[ωB97M-V//ωB97X-D3(BJ)] loss of F⁻ from SeO2F on gas-phase electron attachment to leave neutral SeO2 (remark: not checked against measurements): thermochemical threshold energy at 0 K = -1.53 eV
[B2GP-PLYP-D3(BJ)//ωB97X-D3(BJ)] gas-phase dissociative ionization e⁻ + RhCp(CNMe) → Rh(CNMe)⁺ + Cp + 2 e⁻, CNMe: methyl isocyanide (remark: not checked against measurements; a ground state's spin is unsure): thermochemical threshold energy at 0 K = 9.62 eV
[ωB97M-V//ωB97X-D3(BJ)] ionizing collision of an electron with a free ZrHF molecule producing ZrF + H⁺ + 2e (remark: not checked against measurements; a ground state's spin is unsure): thermochemical threshold energy at 0 K = 16.39 eV
[B2GP-PLYP-D3(BJ)//ωB97X-D3(BJ)] gas-phase dissociative electron attachment e⁻ + InMe2(OMe) → InMe2⁻ + OCH3 (remark: not checked against measurements): thermochemical threshold energy at 0 K = 2.16 eV
[r²SCAN-D4//ωB97X-D3(BJ)] gas-phase dissociative ionization e⁻ + Zr(NH2)(NMe2) → Zr(NMe2)⁺ (rearranged) + NH2 + 2 e⁻ (remark: not checked against measurements; a ground state's spin is unsure): thermochemical threshold energy at 0 K = 9.79 eV
[B2GP-PLYP-D3(BJ)//ωB97X-D3(BJ)] gas-phase dissociative electron attachment e⁻ + Htriaz → (CH3)2CHNNNH⁻ + iPr, parent molecule: 1,3-diisopropyltriazene (remark: not checked against measurements): thermochemical threshold energy at 0 K = 1.33 eV
[r²SCAN-D4//ωB97X-D3(BJ)] gas-phase dissociative ionization e⁻ + WO2(OEt)2 → WO2(OEt)⁺ + OEt + 2 e⁻ (remark: not checked against measurements; a structure keeps a stray imaginary mode): thermochemical threshold energy at 0 K = 13.05 eV
[ωB97M-V//ωB97X-D3(BJ)] dipolar dissociation (DD) channel e⁻ + RuFCl → F⁻ + [RuCl]⁺ + e⁻ (gas phase) (remark: not checked against measurements): thermochemical threshold energy at 0 K = 9.69 eV